DFT results

Q: What does r2SCAN meta-GGA give for an O atom (neighbours Zn at 2.03 Å (which has 4 O), In at 2.14 Å (5 O), In at 2.15 Å (6 O), In at 2.26 Å (4 O); 3.28 Å from the defect) at an O vacancy holding one H (charge 0; as H on metal; the missing O was bonded to 2 In, 1 Ga and 1 Zn; nearest metals In at 1.7 Å, Zn at 1.9 Å, Ga at 2.5 Å, In at 2.7 Å and Zn at 3.9 Å) in amorphous In-Ga-Zn-O (In:Ga:Zn = 1:2:1) (remark: a learned potential made the glass; this form is never the stable one in HSE06)?
A: The net s spin on the atom (in its PAW sphere) is 0.006 electrons and the net p spin on the atom (in its PAW sphere) is 0.051 electrons.

Q: What does LAK on r2SCAN geometries give for an H atom (neighbours In at 2.05 Å (which has 6 O), In at 2.19 Å (5 O); nearest O at 1.81 and 2.40 Å) at an O vacancy holding two H (charge +1; as two H on metals; the missing O was bonded to 1 In and 2 Ga; nearest metals Ga at 1.8 Å, In at 2.4 Å, In at 3.1 Å, Ga at 3.3 Å and Ga at 3.4 Å) in indium gallium oxide (amorphous, 1 In per 2 Ga) (remark: a learned potential made the glass; this form is never the stable one in HSE06)?
A: The net s spin on the atom (in its PAW sphere) is 0.207 electrons.

Q: What does LAK on r2SCAN geometries give for an In atom (neighbours O at 2.07, 2.12, 2.16, 2.27 and 2.30 Å; H at 2.06 Å; nearest metal Zn at 3.00 Å; 2.06 Å from the defect) at interstitial H (charge 0; as H on metal; nearest metals Zn at 1.7 Å, In at 2.1 Å, In at 2.5 Å, Zn at 2.9 Å and Zn at 3.0 Å) in indium zinc oxide (amorphous, 1 In per 2 Zn) (remark: a learned potential made the glass; the structure isn't a minimum in HSE06; this form is never the stable one in HSE06)?
A: The net s spin on the atom (in its PAW sphere) is -0.005 electrons, the net p spin on the atom (in its PAW sphere) is -0.001 electrons and the net d spin on the atom (in its PAW sphere) is 0.009 electrons.

Task: estimate the LAK on r2SCAN geometries result for an In atom (neighbours O at 2.11, 2.13, 2.15, 2.21, 2.22 and 2.37 Å; nearest metal Ga at 3.05 Å; 4.21 Å from the defect) at interstitial H (charge 0; as H on metal; nearest metals Zn at 1.7 Å, Ga at 2.5 Å, In at 2.8 Å, Ga at 2.9 Å and In at 2.9 Å) in amorphous In-Ga-Zn-O (In:Ga:Zn = 3:2:1) (remark: a learned potential made the glass; this form is never the stable one in HSE06).
Answer: net s spin on the atom (in its PAW sphere) -0.002 electrons, net p spin on the atom (in its PAW sphere) -0.001 electrons and net d spin on the atom (in its PAW sphere) 0.001 electrons

Task: estimate the LAK on r2SCAN geometries result for an In atom (neighbours O at 2.11, 2.12, 2.17, 2.18, 2.24 and 2.51 Å; nearest metal Ga at 3.08 Å; 5.15 Å from the defect) at an O vacancy holding one H (charge 0; as H on metal; the missing O was bonded to 2 Ga and 1 Zn; nearest metals Zn at 1.8 Å, Ga at 1.9 Å, Ga at 1.9 Å, Zn at 3.2 Å and In at 3.3 Å) in amorphous InGaZnO4 (remark: a learned potential made the glass; it may ionize in a larger cell; this form is never the stable one in HSE06).
Answer: net s spin on the atom (in its PAW sphere) 0.007 electrons, net p spin on the atom (in its PAW sphere) 0.004 electrons and net d spin on the atom (in its PAW sphere) 0.000 electrons

Task: estimate the HSE06 on r2SCAN geometries result for an In atom (neighbours O at 2.08, 2.08, 2.21 and 2.37 Å; nearest metal In at 3.06 Å; 2.01 Å from the defect) with the most spin in its sphere at an O vacancy (charge +1; the missing O was bonded to 4 In; nearest metals In at 2.0 Å, In at 2.3 Å, In at 2.4 Å, In at 2.8 Å and In at 4.0 Å) in In₂O₃ in the amorphous state (remark: a learned potential made the glass; it may ionize in a larger cell; this form is never the stable one in HSE06).
Answer: net s spin on the atom (in its PAW sphere) 0.127 electrons, net p spin on the atom (in its PAW sphere) 0.067 electrons and net d spin on the atom (in its PAW sphere) 0.004 electrons

Q: What does r2SCAN meta-GGA give for an H atom (neighbours Ga at 1.62 Å (which has 3 O), Ga at 1.75 Å (4 O); nearest O at 2.53 and 2.58 Å) at an O vacancy holding one H (charge 0; as H on metal; the missing O was bonded to 2 Ga and 1 Zn; nearest metals Ga at 1.6 Å, Ga at 1.8 Å, Zn at 2.1 Å, Ga at 3.2 Å and Ga at 3.3 Å) in amorphous Ga-Zn oxide (Ga:Zn = 2:1) (remark: a learned potential made the glass; this form is never the stable one in HSE06)?
A: The net s spin on the atom (in its PAW sphere) is 0.000 electrons.

Q: What does LAK on r2SCAN geometries give for an H atom (neighbours Ga at 1.57 Å (which has 3 O), Zn at 1.96 Å (3 O); nearest O at 2.47 and 2.67 Å; H at 2.12 Å) at an O vacancy holding two H (charge +1; as two H on metals; the missing O was bonded to 2 Ga and 2 Zn; nearest metals Ga at 2.0 Å, Zn at 2.0 Å, Zn at 2.3 Å, Ga at 2.4 Å and Ga at 3.3 Å) in gallium zinc oxide (amorphous, 5 Ga per 1 Zn) (remark: a learned potential made the glass; this form is never the stable one in HSE06)?
A: The net s spin on the atom (in its PAW sphere) is 0.018 electrons.

Q: What does HSE06 on r2SCAN geometries give for an O atom (neighbours Ga at 1.85 Å (which has 5 O), In at 2.12 Å (5 O), In at 2.12 Å (4 O); 3.27 Å from the defect) at an O vacancy (charge +1; the missing O was bonded to 3 In and 1 Zn; nearest metals In at 1.9 Å, In at 2.1 Å, In at 2.7 Å, Zn at 2.7 Å and In at 3.6 Å) in amorphous In-Ga-Zn oxide (In:Ga:Zn = 5:1:3) (remark: a learned potential made the glass; it may ionize in a larger cell; this form is never the stable one in HSE06)?
A: The net s spin on the atom (in its PAW sphere) is 0.005 electrons and the net p spin on the atom (in its PAW sphere) is 0.052 electrons.

Q: What does LAK on r2SCAN geometries give for a Zn atom (neighbours O at 1.94, 1.95, 1.98 and 2.00 Å; nearest metal Zn at 2.70 Å; 4.2 Å from the defect) at an O vacancy (charge +1; the missing O was bonded to 2 Ga and 1 Zn; nearest metals Ga at 1.4 Å, Ga at 1.7 Å, Zn at 2.6 Å, Zn at 3.1 Å and Zn at 3.2 Å) in gallium zinc oxide (amorphous, 1 Ga per 5 Zn) (remark: a learned potential made the glass; the structure isn't a minimum in HSE06; this form is never the stable one in HSE06)?
A: The net s spin on the atom (in its PAW sphere) is 0.002 electrons, the net p spin on the atom (in its PAW sphere) is 0.005 electrons and the net d spin on the atom (in its PAW sphere) is 0.006 electrons.

Q: What does HSE06 on r2SCAN geometries give for an O atom (neighbours In at 2.05 Å (which has 4 O), Zn at 2.06 Å (4 O), In at 2.16 Å (5 O), In at 2.38 Å (6 O); 2.68 Å from the defect) at interstitial H (charge 0; as H on metal; nearest metals Zn at 1.7 Å, Ga at 3.0 Å, Zn at 3.4 Å, In at 3.4 Å and In at 3.5 Å) in amorphous In-Ga-Zn-O (In:Ga:Zn = 2:1:2) (remark: a learned potential made the glass; the structure isn't a minimum in HSE06; this form is never the stable one in HSE06)?
A: The net s spin on the atom (in its PAW sphere) is 0.004 electrons and the net p spin on the atom (in its PAW sphere) is 0.072 electrons.

Task: estimate the LAK on r2SCAN geometries result for an In atom (neighbours O at 2.03, 2.05, 2.08, 2.34 and 2.42 Å; nearest metal Ga at 3.02 Å; 4.96 Å from the defect) at an O vacancy (charge +1; the missing O was bonded to 1 Ga and 2 Zn; nearest metals Ga at 1.8 Å, Zn at 2.0 Å, Zn at 2.3 Å, Ga at 3.2 Å and Ga at 3.5 Å) in amorphous In-Ga-Zn-O (In:Ga:Zn = 1:4:1) (remark: a learned potential made the glass; this form is never the stable one in HSE06).
Answer: net s spin on the atom (in its PAW sphere) 0.005 electrons, net p spin on the atom (in its PAW sphere) 0.003 electrons and net d spin on the atom (in its PAW sphere) 0.001 electrons